Simulation summary

crystal; space group; functional; remark; enthalpy of mixing ΔH_mix from the P-6m2 end members ScAgGa and ScAgAl [meV atom⁻¹]
Sc2Ag2AlGa; Amm2; LDA; doubtful: it includes the strain energy of another functional's geometry; -2.055